Computed values

Within HSE06-D3(BJ)//r²SCAN+rVV10, the reaction O-H* + Si2Cl6 → O-SiCl3* + SiHCl3 (first ligand exchange; SiCl3 = trichlorosilyl) on OH-covered a-SiO2 with 4.1 OH sites per nm² (A_cell = 1.45 nm²) (remark: not checked against measurements; one patch of a glass that a learned potential made) is found to have a reactant adsorption energy (negative if bound) of -0.90 eV, an E(separated products) − E(separated reactants) of -1.37 eV, a reaction energy ΔE at the best site sampled, with reactants and products at infinite separation of -1.52 eV, an energy change on going from infinitely separated reactants to surface-bound products, before any desorb of -2.16 eV and an E_des of the gas-phase product of 0.80 eV.